Computed values

HISS predicts that Ta2MoCN2 [#6] has a DOS near EF (about ±0.2 eV) of 0.103 states/eV per atom.
HSE06 hybrid DFT predicts that Cd4S2SeTe [R3m] (+1.5% uniaxial strain along [1-100]) has a calculated minimum direct band gap of 0.732 eV.